Relaxed structures from a DFT study of the reaction Sc (adatom) + Al (top layer) → Sc (top layer) + Al (adatom) (an adatom's exchange into the top layer) on clean AlN(11-20)

They can include metastable forms and reference structures, such as a clean host or a free molecule. Learned potentials proposed many of the starting structures, and made any amorphous part.

A slab (Al40H16N40Sc, net moment 1 μB), relaxed in r2SCAN+rVV10 with the first 32 atoms held:
97
Lattice="10.7519 0 0 0 9.9456 0 0 0 22.5" pbc="T T F"
H 3.729 1.994 6
H 9.105 1.994 6
H 1.647 4.48 6
H 7.022 4.48 6
H 3.729 6.966 6
H 9.105 6.966 6
H 1.647 9.453 6
H 7.022 9.453 6
H 1.376 2.213 6.469
H 6.752 2.213 6.469
H 4 4.699 6.469
H 9.376 4.699 6.469
H 1.376 7.186 6.469
H 6.752 7.186 6.469
H 4 9.672 6.469
H 9.376 9.672 6.469
Al 0.896 0 7.3
Al 6.272 0 7.3
N 0.896 1.898 7.3
N 6.272 1.898 7.3
Al 4.48 2.486 7.3
Al 9.856 2.486 7.3
N 4.48 4.385 7.3
N 9.856 4.385 7.3
Al 0.896 4.973 7.3
Al 6.272 4.973 7.3
N 0.896 6.871 7.3
N 6.272 6.871 7.3
Al 4.48 7.459 7.3
Al 9.856 7.459 7.3
N 4.48 9.357 7.3
N 9.856 9.357 7.3
Al 3.56 0.019 8.847
Al 8.937 0.019 8.849
Al 1.816 2.511 8.843
Al 7.192 2.509 8.844
Al 3.559 5 8.842
Al 8.939 5 8.842
Al 7.194 7.48 8.845
N 3.596 1.909 8.861
N 8.973 1.907 8.863
N 1.775 4.401 8.865
N 7.158 4.398 8.86
N 3.597 6.887 8.87
N 8.983 6.889 8.867
Al 1.814 7.476 8.853
N 1.776 9.364 8.866
N 7.154 9.369 8.863
Al 0.888 0.014 10.396
Al 6.261 0.019 10.393
N 0.912 1.909 10.389
N 6.285 1.918 10.391
Al 4.488 2.499 10.393
Al 9.868 2.49 10.393
N 4.467 4.399 10.382
N 9.845 4.389 10.386
Al 0.882 4.986 10.403
Al 6.258 4.991 10.386
N 0.907 6.887 10.421
N 6.275 6.888 10.386
Al 4.487 7.482 10.418
Al 9.863 7.486 10.42
N 4.464 9.38 10.394
N 9.846 9.384 10.403
N 1.793 4.377 11.945
Al 8.943 4.988 11.95
N 8.938 6.868 11.923
N 3.585 1.9 11.963
N 8.961 1.907 11.972
Al 1.807 2.486 11.979
Al 7.177 2.497 11.988
N 7.164 4.391 11.952
Al 3.575 4.987 11.968
N 3.596 6.886 11.981
Al 1.808 7.476 11.988
Al 7.154 7.473 11.975
N 1.785 9.367 11.981
N 7.174 9.37 11.957
Al 3.584 9.943 12.008
Al 8.958 9.93 12.012
Al 0.711 0.13 13.311
Al 6.121 0.124 13.31
Al 4.639 2.597 13.32
Al 9.978 2.65 13.321
Al 6.12 5.102 13.31
Al 0.846 4.929 13.441
N 0.858 1.911 13.473
N 6.283 1.894 13.488
N 4.484 4.372 13.462
N 9.845 4.45 13.496
N 6.31 6.869 13.509
Al 4.587 7.55 13.52
N 9.866 9.282 13.508
N 4.504 9.358 13.481
N 1.04 6.8 13.597
Sc 9.762 7.323 13.74
Al 2.468 6.484 14.812
